{"compound": "CdGaSbTe", "space_group": "R3m, No. 160", "system": "(112̄0) surface, film thickness 8.8 Å", "method": "DFT-HSE06", "surface formation energy [J m-2]": 0.33}
{"compound": "WPt₁₂", "space_group": "Im3̄, No. 204", "system": "(001) surface, film thickness 11.1 Å", "method": "DFT-HSE06", "D(E) averaged from about 0.2 eV below to about 0.2 eV above EF [states/eV per atom]": 0.745}
{"compound": "Pt₅NiCu₆", "space_group": "Immm, No. 71", "system": "(001) surface, film thickness 11.4 Å", "method": "DFT-HSE06", "calculated VBM–CBM gap [eV]": 0.00}
{"compound": "Sn₂Ge₃C", "space_group": "Imm2, No. 44", "system": "(100) surface, film thickness 5.8 Å", "method": "DFT-PBEsol", "calculated VBM–CBM gap [eV]": 0.00}
{"compound": "RbCuC₂", "space_group": "P4₂/mmc, No. 131", "system": "neutral native Rb interstitial (Rbᵢ), 32-atom supercell", "method": "DFT (LDA)", "calculated largest spacing between adjacent energy levels near the Fermi level [eV]": 1.757, "calculated HOMO-LUMO gap [eV]": 0.000}
{"compound": "ZrRuAl", "space_group": "Cmcm, No. 63", "method": "DFT-PBEsol", "bulk modulus K [GPa]": 166}
{"compound": "Au₃CuIn", "system": "thin film exposing the (100) face, thickness: approx. 8 Å, indexing: ordered cell", "method": "DFT-HSE06", "calculated VBM–CBM gap [eV]": 0.00}
{"compound": "Sc3ZrO", "space_group": "Cm", "system": "neutral Zr vacancy (12-fold site), 30-atom cell, from the pure elements", "method": "r2SCAN+SOC", "remark": "doubtful: it includes the strain energy of another functional's geometry", "defect formation enthalpy ΔHf [eV]": 2.23}